Simulation summary

Crystal	Symmetry	System	Functional	Remark	Density of states within about 0.2 eV of the Fermi level [states/eV per atom]
(100) NiAuSn<sub>2</sub> surface	#59	5.8 Å film	DFT-PBEsol	doubtful	0.595
(11-20) HgSnBi<sub>2</sub> surface	#166	4.4 Å film	DFT-PBEsol	-	0.174